DFT results

SrPd2InSn (space group P4/nmm) was studied in r²SCAN, where its ρ equals 7.60 g/cm³. Ag1 Cl5 K2 Zn1 (space group Cmc2$_1$) was studied in r²SCAN+rVV10, where its principal EFG component V$_{zz}$ at the Ag site equals 3.99 ×10²¹ V/m², its EFG asymmetry parameter η at the Ag site equals 0.06, its principal EFG component V$_{zz}$ at the Zn site equals -1.64 ×10²¹ V/m², its EFG asymmetry parameter η at the Zn site equals 0.02, its Zn quadrupolar coupling constant C$_Q$ (absolute value) equals 4.85 MHz and its maximum zinc nuclear quadrupole resonance (NQR) frequency equals 1.45 MHz. Ag1 Mg2 Zn1 (space group Pmmm) was studied in r²SCAN, where its elastic constant C$_{44}$ equals 59.4 GPa, its elastic constant C$_{55}$ equals 59.2 GPa and its elastic constant C$_{66}$ equals 51.9 GPa. Within HSE06, Ba3 O1 S1 Se1 (space group P2$_1$/m) is found to have a computed bandgap of 2.65 eV. Within HSE06, As1 S3 Ta3 (space group P6$_3$/m) is found to have a computed fundamental gap including spin–orbit effects of 0.00 eV. Au1 Ga1 O2 (space group P6$_3$/mmc) was studied in r²SCAN shifted to the HSE06 gap, where its refractive index perpendicular to the c axis at 589 nm equals 3.06 and its refractive index n$_c$ at 589 nm equals 2.39. Within r²SCAN, YAgZn4 (space group P6/mmm) is found to have a ΔH$_f$ of -0.27 eV atom⁻¹. Co1 K3 O8 Tl3 (space group R$\bar{3}$m) was studied in r²SCAN, where its electron effective mass in the ab plane equals 0.56 mₑ and its m$_e$*[001] equals 2.3 mₑ. Ba3 Cl2 O5 W1 (space group Cmcm) was studied in r²SCAN, where its m$_e$* (DOS) equals 4.2 mₑ, its effective density of states in the conduction band at 300 K equals 2.1e+20 per cm³, its ΔE to next CB equals 0.06 eV, its effective hole mass equals 2.6 mₑ, its density-of-states mass m$_d$* for holes equals 4.1 mₑ and its hole effective density of states (Nv) at 300 K equals 2.1e+20 per cm³. Cr1 Ge1 Mn2 (space group F$\bar{4}$3m) was studied in r²SCAN, where its ⟨q$_{Bader}$⟩(Mn) equals 0.29 e, its ⟨q$_{Bader}$⟩(Cr) equals 0.44 e and its ⟨q$_{Bader}$⟩(Ge) equals -1.03 e. NaMn7O12 (space group Im-3) was studied in r²SCAN+U, where its ε$_2$^inter(0.5 eV) equals 5.2, its ε$_2$^inter(0.75 eV) equals 4.0, its ε$_2$^inter(1 eV) equals 4.4, its ε$_2$^inter(1.25 eV) equals 4.0, its ε$_2$^inter(1.5 eV) equals 3.0 and its ε$_2$^inter(2 eV) equals 3.8. Within r²SCAN, Mo1 Pd1 Ta6 (space group I4/mmm) is found to have a modulus of elasticity in shear of 84.8 GPa, a Young's modulus E of 225 GPa, a ν of 0.33, a ρ of 15.5 g/cm³, a K of 219 GPa and a universal anisotropy of 0.27.